First-principles data

GGA-PBEsol run on MoAl2Cu [P4/mmm] finished: formation energy = -0.1 eV per atom